Simulation summary

Formula, Symmetry, Functional, Plasma frequency [eV], Rms Fermi velocity [×10⁵ m/s], Resistivity times mean free path [×10⁻¹⁶ Ω m²], Lowest plasma frequency [eV], Highest plasma frequency [eV], Resistivity times mean free path along best axis [×10⁻¹⁶ Ω m²]
Sr2ZnSbO6, I4/m, r2SCAN, 2.13, 2.02, 23.2, 2.11, 2.17, 22.0